Simulation summary

When [Pd(OH)3(H2O)3]+ (solvent: water) (oct., spin mult. 1) is calculated with B3LYP-D4/C-PCM with no outer waters, the r(Pd-OH) is 1.927 Å and the bond length R(Pd–OH₂) is 2.114 Å.